TiIrCoGe (I-4m2), +2% uniaxial strain along [001], other dimensions held
functional: DFT (r2SCAN)
energy relative to the unstrained cell: 5.821 meV/atom
uniaxial stress, positive in tension: 6.909 GPa

CdZn3Se2Te2 (R3m), +2.25% uniaxial strain along [11-20], other dimensions held
functional: r2SCAN+D3(BJ)
energy relative to the unstrained cell: 3.505 meV/atom
uniaxial stress, positive in tension: 1.841 GPa

In2TeS (Pmn21), +1% uniaxial strain along [001]
functional: DFT (PBEsol)
remark: doubtful: it relaxed to a cell whose proportions differ from the given one's by over 8%
energy relative to the unstrained cell: 0.639 meV/atom
uniaxial stress, positive in tension: 0.744 GPa

ordered Mg$_{0.4}$Zn$_{0.6}$Se$_{0.8}$Te$_{0.2}$ (R3m), -1.2% [1-100] uniaxial strain
functional: DFT (PBEsol)
energy relative to the unstrained cell: 0.668 meV/atom
uniaxial stress, positive in tension: -0.710 GPa

Bi$_{2}$SrO$_{4}$ (C2/m), biaxially strained by +1.5% in the (100) plane
functional: rVV10
energy relative to the unstrained cell: 2.073 meV/atom
mean in-plane stress, positive in tension: 1.189 GPa

YZrIr2Al (I-4m2), -2.4% uniaxial strain along [001]
functional: r2SCAN+SOC
remark: doubtful
energy relative to the unstrained cell: 4.903 meV/atom

Sr$_{6}$S$_{5}$Se (C2/m), biaxially strained by +0.75% in the (001) plane
functional: DFT (r2SCAN)
energy relative to the unstrained cell: 0.919 meV/atom
mean in-plane stress, positive in tension: 0.693 GPa

SnScSbTe$_{4}$ (R3m), -2% [0001] uniaxial strain
functional: rVV10
energy relative to the unstrained cell: 1.823 meV/atom
uniaxial stress, positive in tension: -0.912 GPa

nickel dioxide (P6$_{3}$mc), biaxially strained by +0.75% in the (0001) plane
functional: rVV10
remark: doubtful: it relaxed to a cell whose proportions differ from the given one's by over 8%
energy relative to the unstrained cell: 1.380 meV/atom
mean in-plane stress, positive in tension: 2.915 GPa

Cd$_{2}$MgS$_{3}$ (Immm), sheared by +1.5% between the [010] and [001] axes
functional: PET-OMat-S (machine-learned potential)
energy relative to the unstrained cell: 0.507 meV/atom
shear stress: 0.538 GPa

LN-type zinc metastannate, +2.25% [0001] uniaxial strain
functional: SevenNet-l3i5 (machine-learned potential)
energy relative to the unstrained cell: 3.196 meV/atom
uniaxial stress, positive in tension: 3.915 GPa

hawleyite (cadmium sulfide), -1% [001] uniaxial strain
functional: DFT (PBEsol)
energy relative to the unstrained cell: 0.210 meV/atom
uniaxial stress, positive in tension: -0.268 GPa